Simulation summary

[HSE06 hybrid DFT] rhombohedral Ba2OsBiO6 (R-3), at a pressure of 6 GPa (remark: not the ground state): lowest zone-center optical phonon frequency (negative if imaginary) = 39.26 cm-1
[HSE06+D3(BJ)] AsSe2 (C2/m): lowest zone-center optical phonon frequency (negative if imaginary) = -94.46 cm-1
[EAM (force field)] trigonal Pt3CuAl2 (P3m1) (remark: doubtful: it relaxed to a cell whose proportions differ from the given one's by over 8%): lowest zone-center optical phonon frequency (negative if imaginary) = 34.50 cm-1
[optB88-vdW] cubic NbCu3 (Pm-3m): lowest zone-center optical phonon frequency (negative if imaginary) = 95.78 cm-1
[SevenNet-l3i5+D3(BJ) (machine-learned potential)] monoclinic CdSbO2F (P21/m): lowest zone-center optical phonon frequency (negative if imaginary) = -51.70 cm-1
[PET-MAD-S 1.6 (machine-learned potential)] InScGaY2N5 (Cm): lowest zone-center optical phonon frequency (negative if imaginary) = 81.10 cm-1
[HSE06 hybrid DFT] trigonal ordered InP0.5As0.5 (P3m1): lowest zone-center optical phonon frequency (negative if imaginary) = 31.35 cm-1
[DFT-LDA] tetragonal Pb3Ga2O6 (I4/mmm): lowest zone-center optical phonon frequency (negative if imaginary) = -66.35 cm-1, relative permittivity ε_r (electronic contribution, averaged over directions) = 7.369, directionally averaged long-wavelength refractive index = 2.715